Calculated properties

hybrid DFT (HSE06) run on Sr2GaSiP (P2_1/m), carbon incorporated on the phosphorus sublattice finished: (0/−) charge transition level above the VBM = 0.27 eV, (0/−) charge transition level below the CBM = 0.18 eV
r2SCAN+rVV10 with HSE06 band edges run on KNdS2 (R-3m), zirconium incorporated on the neodymium sublattice (remark: further charges may be stable; 4f levels left out) finished: (+/0) charge transition level above the VBM = 2.53 eV, (+/0) charge transition level below the CBM = 0.59 eV
r2SCAN with HSE06 band edges run on Cu2CdGeTeS3 (Cm), Fe on Cu's site finished: (+/0) charge transition level above the VBM = 0.92 eV, (+/0) charge transition level below the CBM = 0.28 eV
r2SCAN+rVV10 with HSE06 band edges run on Rb2AgNbS4 (Fddd), sulfur vacancy defect (remark: further charges may be stable) finished: (+/0) charge transition level above the VBM = 1.06 eV, (+/0) charge transition level below the CBM = 2.07 eV
hybrid DFT (HSE06) run on β-InSe (P63/mmc), interstitial H finished: (+/−) charge transition level above the VBM = 0.93 eV, (+/−) charge transition level below the CBM = 0.28 eV
r2SCAN with HSE06 band edges run on langasite-type Ca3Al3NbSi2O14, niobium vacancy defect finished: (3+/2+) charge transition level above the VBM = 0.65 eV, (3+/2+) charge transition level below the CBM = 4.94 eV, (2+/0) charge transition level above the VBM = 1.28 eV, (2+/0) charge transition level below the CBM = 4.31 eV, (0/−) charge transition level above the VBM = 1.91 eV, (0/−) charge transition level below the CBM = 3.68 eV
r2SCAN+rVV10 with HSE06 band edges run on As2SeS2 (P21/c), Ge on As's site, site 4e at 0.29 0.67 0.98 finished: (+/0) charge transition level above the VBM = 0.34 eV, (+/0) charge transition level below the CBM = 1.45 eV, (0/−) charge transition level above the VBM = 0.73 eV, (0/−) charge transition level below the CBM = 1.06 eV
r2SCAN with HSE06 band edges run on CuNbO3 (C2/m), niobium antisite on the copper site, Wyckoff site 4g, x = 0, y = 0.15, z = 0 (remark: further charges may be stable) finished: (4+/3+) charge transition level above the VBM = 0.42 eV, (4+/3+) charge transition level below the CBM = 1.79 eV, (3+/2+) charge transition level above the VBM = 1.48 eV, (3+/2+) charge transition level below the CBM = 0.73 eV